Computed values

HSE06 run on Ra2PbO4 (space group No. 139) finished: total magnetic moment per atom = 0.0 Bohr magnetons per atom
PBEsol run on BaCo2In6Ga3 (space group P6/mmm) finished: atomic volume = 21 Å³/atom